{"formula": "AlInN₂(110) [wurtzite (10-10)]/Ba₂NF(011̄2) stack", "xc": "r²SCAN+rVV10", "work of separation [J/m²]": 1.00, "shortest distance across [Å]": 2.15, "interface dipole [eV]": 2.13}
{"formula": "I4/mmm In(101) on P6/mmm SrAg5(10-10), fit 2", "xc": "r²SCAN+rVV10", "work of separation [J/m²]": 1.45, "shortest distance across [Å]": 2.87, "contact potential [eV]": -0.212}
{"formula": "Ir₂P(110)/ScPdSb(110) stack", "xc": "r²SCAN+rVV10", "remark": "this method failed a lab check: work of separation", "work of separation [J/m²]": 2.79}
{"formula": "CoSn₂(110)/cubic La(100) stack", "xc": "r²SCAN+rVV10", "work of separation [J/m²]": 2.60, "shortest distance across [Å]": 3.02, "contact potential [eV]": 1.71}
{"formula": "I41md NbAs(103) on P-4m2 AlGaAs2(100) [zincblende (110)], fit 2", "xc": "r²SCAN+rVV10", "remark": "this method failed a lab check: work of separation", "work of separation [J/m²]": 0.947}
{"formula": "V(110)/BaZrN₂(001) stack, fit 2", "xc": "r²SCAN+rVV10", "remark": "this method failed a lab check: work of separation", "work of separation [J/m²]": 1.18}
{"formula": "Au(100)/BaSrTi₂O₆(110) [perovskite (100)] stack", "xc": "r²SCAN+rVV10", "remark": "this method failed a lab check: work of separation", "work of separation [J/m²]": 0.933}
{"formula": "Al(110)/InGa₃N₄(010) [wurtzite (11-20)] stack", "xc": "r²SCAN+rVV10", "remark": "this method failed a lab check: work of separation", "work of separation [J/m²]": 2.06}
{"formula": "GaP(100)/Ag₂ZnSnS₄(001) stack", "xc": "r²SCAN+rVV10", "work of separation [J/m²]": 1.39, "shortest distance across [Å]": 2.39, "interface dipole [eV]": 0.836}
{"formula": "Cmcm Sr2Ta2O7(010) on Pm-3m SrTiO3(100), fit 2", "xc": "r²SCAN+rVV10", "work of separation [J/m²]": 1.43, "shortest distance across [Å]": 2.10, "interface dipole [eV]": -0.385}
{"formula": "Sm₂O₂S(0001)/AlP(110) stack, fit 4", "xc": "r²SCAN+rVV10", "work of separation [J/m²]": 0.900, "shortest distance across [Å]": 1.77, "interface dipole [eV]": -1.66}
{"formula": "VN(100)/NbO(100) stack", "xc": "r²SCAN+rVV10", "work of separation [J/m²]": 4.66, "shortest distance across [Å]": 2.06, "contact potential [eV]": 0.306}
{"formula": "Mg(101̄0)/Fe₃Al₂Si₃(001) stack", "xc": "r²SCAN+rVV10", "remark": "this method failed a lab check: work of separation", "work of separation [J/m²]": 2.27}
{"formula": "Fddd TiSi2(010) on I4/mmm Nd2O2Te(102)", "xc": "r²SCAN+rVV10", "remark": "this method failed a lab check: work of separation", "work of separation [J/m²]": 1.07}
{"formula": "Fm-3m Ca(100) on P4/mmm NbIr(110)", "xc": "r²SCAN+rVV10", "work of separation [J/m²]": 2.35, "shortest distance across [Å]": 2.77, "contact potential [eV]": -1.82}
{"formula": "IrF₃(101̄4)/InP(110) stack", "xc": "r²SCAN+rVV10", "work of separation [J/m²]": 2.11, "shortest distance across [Å]": 2.21, "interface dipole [eV]": 1.74}
{"formula": "Rh₂P(111)/As₂Te₃(100) stack", "xc": "r²SCAN+rVV10", "remark": "this method failed a lab check: work of separation", "work of separation [J/m²]": 0.883}
{"formula": "Rb₂S(111)/SrTiO₃(100) stack, fit 2", "xc": "r²SCAN+rVV10", "work of separation [J/m²]": 0.436, "shortest distance across [Å]": 2.45, "interface dipole [eV]": -2.19}
{"formula": "P2/c ZnWO4(010) on Ibam Ba2ZnAs2(010), fit 2", "xc": "r²SCAN+rVV10", "work of separation [J/m²]": 1.12, "shortest distance across [Å]": 2.60, "interface dipole [eV]": 1.80}
{"formula": "TaB₂(101̄1)/WSe₂(0001) stack", "xc": "r²SCAN+rVV10", "remark": "this method failed a lab check: work of separation", "work of separation [J/m²]": 0.609}
{"formula": "P-3m1 La2O3(0001) on F-43m GaAs(111)A, fit 2", "xc": "r²SCAN+rVV10", "work of separation [J/m²]": 1.35, "shortest distance across [Å]": 1.99, "interface dipole [eV]": -1.57}
{"formula": "PtS(101)/InSe(0001) [P6₃/mmc] stack", "xc": "r²SCAN+rVV10", "work of separation [J/m²]": 0.308, "shortest distance across [Å]": 3.35, "interface dipole [eV]": 0.158}
{"formula": "SrTe(100)/cubic SrZrO₃(100) stack", "xc": "r²SCAN+rVV10", "work of separation [J/m²]": 0.762, "shortest distance across [Å]": 2.57, "interface dipole [eV]": 0.650}
{"formula": "NaScO₂(0001)/Si(100) stack, fit 2", "xc": "r²SCAN+rVV10", "work of separation [J/m²]": 0.415, "shortest distance across [Å]": 2.94, "interface dipole [eV]": -2.57}